Simulation summary

According to r²SCAN, Cu2CdSiSe2Te2 [C2, #5] (under uniaxial strain of -3% in the [001] direction) has a theoretical minimum vertical band gap of 0.728 eV.